First-principles data

compound & space group & functional & remark & result \\
\hline
intermetallic Hf3Ir2In3 & P-62m, No. 189 & r2SCAN & - & magnitude of CQ(In) 162 MHz; highest nuclear quadrupole resonance frequency of indium 26.9 MHz \\
CrAu3 & I4/mmm & r2SCAN & - & absolute local spin moment on Cr including SOC 3.82 μB \\
Sr4AsS2 & Cmcm & r²SCAN+rVV10 & - & avg. Bader vol. (Sr) 21.6 Å3; avg. Bader vol. (As) 49.6 Å3; avg. Bader vol. (S) 36.2 Å3 \\
intermetallic Co4Ni & Immm, No. 71 & r2SCAN & - & avg. Bader vol. (Co) 10.7 Å3; avg. Bader vol. (Ni) 10.9 Å3 \\
C17H13BF2N2O & P-1, No. 2 & r²SCAN+rVV10 shifted to the HSE06 gap & - & real part of the refractive index at 589 nm with the electric field 11° off the a axis 1.53; refractive index n for 589 nm light polarised at 44° to the c axis 2.00; refractive index for 589 nm light polarised at an angle of 37° to the b-axis 2.99 \\
Cu2Mn3Sn(PO4)6 & P1, No. 1 & r²SCAN+U shifted to the HSE06 gap & - & n(0) 1.87; optical dielectric constant 3.51; 589 nm refractive index 2.04; birefringence in the long-wavelength limit 0.122; birefringence value (Δn) at λ = 589 nm 0.220; photon energy hν at the 1 per micron onset of direct absorption 2.24 eV \\
potassium vanadium oxide (K5V3O10) & P4_12_12, No. 92 & r2SCAN & - & linear pressure coefficient of Eg 3.0 meV/GPa; calculated change in band gap per unit volumetric strain -0.10 eV; calculated direct-gap volume deformation potential aV -0.10 eV; modulus of hydrostatic compression 32.8 GPa \\
TaSbSe4 & C2/m & r²SCAN+rVV10 & - & interband part of Im ε(ω) at a photon energy of 0.5 eV 7.3; interband part of Im ε(ω) at a photon energy of 0.75 eV 11; interband part of Im ε(ω) at a photon energy of 1 eV 17; interband part of Im ε(ω) at a photon energy of 1.25 eV 23; interband part of Im ε(ω) at a photon energy of 1.5 eV 17; interband part of Im ε(ω) at a photon energy of 2 eV 8.0 \\
ordered Hg0.5Cd0.5S & Pmn2_1, No. 31 & r²SCAN+rVV10 & - & bulk elastic modulus 62 GPa \\
HoCoO3 & Pnma & r²SCAN+U & - & avg. Bader vol. (Ho) 12.0 Å3; avg. Bader vol. (Co) 7.1 Å3; avg. Bader vol. (O) 10.5 Å3 \\
thallium indium tin bromide (Tl2InSnBr5) & Cmc2_1, No. 36 & r²SCAN+rVV10 & - & calculated smallest valence-to-conduction band separation at the same k-point 2.11 eV; calculated Eg (with SOC) 1.84 eV \\
C17H16N2 & I41 & r²SCAN+rVV10 shifted to the HSE06 gap & - & photon energy hν at the 1 per micron onset of direct absorption 4.25 eV; calculated E_onset − Eg 0.00 eV; photon energy hν at the 10 per micron onset of direct absorption 4.29 eV; direct absorption coefficient at 589 nm 0.00 per μm; limiting efficiency of a 0.5-micrometre-thick solar cell based on the direct absorption spectrum 0.0 % \\
strontium gold silicide (SrAu2Si) & Cmcm, No. 63 & r2SCAN & - & (ρλ)_max (worst transport axis) 37.0 ×10⁻¹⁶ Ω m² \\
zirconium niobium telluride (Zr2NbTe6) & C2/m, No. 12 & r²SCAN+rVV10 & - & density of states at the Fermi level with spin-orbit coupling 0.38 per eV per atom \\
Cu3NiF6 & P-1 & r²SCAN+U & metallic, and in good metals electrons carry most of the heat & bulk/shear modulus ratio 3.12; longitudinal elastic wave velocity (vl) 3.62 km s⁻¹; speed of sound (transverse waves) 1.72 km s⁻¹; mean acoustic wave velocity 1.93 km s⁻¹; Debye characteristic temperature 241 K; minimum lattice thermal conductivity κ_min 0.69 W/m·K \\
scandium lead carbide (Sc3PbC) & Pm-3m, No. 221 & r2SCAN & - & bulk elastic modulus 104 GPa \\
sodium cerium gold selenide (Na2CeAu2Se4) & C2/m, No. 12 & r2SCAN & - & formation energy from the elements -1.07 eV atom⁻¹ \\
platinum tin telluride (PtSnTe) & P2_13, No. 198 & r²SCAN shifted to the HSE06 gap + SOC & - & n(0) 5.18; optical dielectric constant 26.9; 589 nm refractive index 5.33; photon energy hν at the 1 per micron onset of direct absorption 0.50 eV; calculated E_onset − Eg 0.23 eV; photon energy hν at the 10 per micron onset of direct absorption 1.10 eV \\
CoI2F2 & Cmmm & r²SCAN+U+rVV10 & - & V/N 21.7 Å³ per atom \\
cobalt platinum germanide (CoPt2Ge4) & C2/m, No. 12 & r2SCAN & - & net magnetization 0.00 μB per atom \\
promethium terbium sulfide (PmTbS3) & Pnma, No. 62 & r2SCAN & - & V/N 22.6 Å³ per atom \\
nickel phosphide (NiP2) & Pnnm, No. 58 & r2SCAN & - & interband part of Im ε(ω) at a photon energy of 0.5 eV 4.0; interband part of Im ε(ω) at a photon energy of 0.75 eV 6.3; interband part of Im ε(ω) at a photon energy of 1 eV 6.5; interband part of Im ε(ω) at a photon energy of 1.25 eV 16; interband part of Im ε(ω) at a photon energy of 1.5 eV 25; interband part of Im ε(ω) at a photon energy of 2 eV 29 \\
Zr2SiAsTe2 & P-4m2 & r²SCAN+rVV10 & - & interband part of Im ε(ω) at a photon energy of 0.5 eV 9.2; interband part of Im ε(ω) at a photon energy of 0.75 eV 7.8; interband part of Im ε(ω) at a photon energy of 1 eV 6.0; interband part of Im ε(ω) at a photon energy of 1.25 eV 4.1; interband part of Im ε(ω) at a photon energy of 1.5 eV 5.2; interband part of Im ε(ω) at a photon energy of 2 eV 12 \\
copper vanadium sulfide (CuVS2) & R3m, No. 160 & r2SCAN & - & principal EFG component Vzz at the Cu site -5.63 ×10²¹ V/m²; EFG asymmetry (Cu) 0.04; magnitude of CQ(Cu) 29.9 MHz; highest nuclear quadrupole resonance frequency of copper 15.0 MHz; principal EFG component Vzz at the V site 3.00 ×10²¹ V/m²; EFG asymmetry (V) 0.54 \\